First-principles data

Crystal  Space group  Case  Theory  Remark  Energy per atom referenced to the Pmm2 atomic arrangement [meV per atom]
Ba2ScTaO6  P4/mmm  P4/mmm order with 33% unlike pairs  PBE  doubtful: it includes the strain energy of another functional's geometry  0.354
BaSrTi2O6  Fm-3m  -  optB88-vdW  doubtful: the cells may differ in a second way, such as a distortion that only some of them made, so their differences needn't come from the stated change  9.413